DFT results

monoclinic YAl3N4 (#8), Si(N), ordered alloy, Wyckoff position 2a, coordinated by 4 Al at an average distance of 2.02 Å / HSE06 (remark: this charge state isn't settled) / nearest-neighbour Si–N distance, charge state +3: 1.76 Å / magnitude of the Si displacement from its lattice site for defect charge +3: 2.00 Å